Simulation summary

[PBE] zirconium tungsten silicide ZrWSi4 (F222, #22): near-Fermi-level density of states (DOS, window half-width ≈ 0.2 eV) = 0.299 states/eV per atom
[r2SCAN] niobium monophosphide (P-6m2, #187): near-Fermi-level density of states (DOS, window half-width ≈ 0.2 eV) = 0.208 states/eV per atom, average Fermi velocity = 3.539 10⁵ m/s
[PBEsol] tantalum platinum germanide TaPtGe (P4/nmm, #129), at p = 2 GPa: near-Fermi-level density of states (DOS, window half-width ≈ 0.2 eV) = 0.668 states/eV per atom
[PBEsol] cadmium diiodide, 2D sheet: mean nearest-neighbour distance = 2.972 Å, thickness between the outermost atoms = 3.408 Å, unit-cell parameter a = 4.218 Å, mean bond length between the Cd site and its 6 nearest neighbours = 2.972 Å
[revPBE] gallium mononitride (P-6m2, #187): density of states at the Fermi energy = 0.261 states/eV per atom, average Fermi velocity = 5.058 10⁵ m/s
[PET-OMAD-S (machine-learned potential)] Sn2CGe (P-4m2, #115), at p = 1.5 GPa: cell volume per atom = 21 Å³/atom
[LDA] ZrNi4Zn intermetallic (F-43m, #216), uniaxial strain ε = +1.6% along [001]: near-Fermi-level density of states (DOS, window half-width ≈ 0.2 eV) = 0.587 states/eV per atom, ΔE vs. the undeformed cell = 1.627 meV atom⁻¹, tension-positive uniaxial stress = 2.687 GPa
[PBE+D3(BJ)] AgAlOSe (Pmm2), at 2 GPa: maximum first-shell Ag–neighbour separation r_max = 2.901 Å, volumetric change = -13.58 %
[PBE+D3(BJ)] MgZnCl4 (C2/m), +2.4% biaxial strain in the (100) plane: ΔE vs. the undeformed cell = 6.275 meV atom⁻¹, average in-plane stress (tensile positive) = 2.024 GPa
[PBEsol] anti-Ruddlesden-Popper Ca4Sb2O, biaxially strained by +1.6% in the (001) plane: lowest q = 0 optical phonon frequency ν_opt (minus sign if imaginary) = 80.07 cm^-1
[rSCAN] Ba2CaWS6 (I4/m): average electron effective mass = 0.43 m0
[PET-MAD-S 1.6 (machine-learned potential)] Ga3Al3P5As (Pmm2, #25), uniaxial strain ε = +0.5% along [100]: cell volume per atom = 21 Å³/atom